Benchmark for Nb3Ni (Pm-3m)

Lattice constant a. Calculations give 3.988 Å with PBEsol. Measurements give 4.11 Å (L1_2, metastable phase).